Simulation summary

1. N on O's site near the interface of amorphous SiO2 on amorphous InGaZnO4 (model 2), 1.5 Å into the amorphous InGaZnO4 from interface 1: r²SCAN (remark: one site in one model; the glass itself may hold the carrier; the same calculation in HSE06 missed its lab check) defect level (+1/0) above E_V of a-InGaZnO4 0.96 eV
2. Ga vacancy near the amorphous Al2O3/amorphous InGaZnO4 interface, 0.4 Å from interface 1 on the amorphous InGaZnO4 side: HSE06 (remark: one site in one model; a metastable level; the glass itself may hold the carrier; the defect moves or rebonds away from this site; includes a wider rearrangement of the stack; this method missed its lab check) defect level (+3/+2) above E_V of a-InGaZnO4 0.77 eV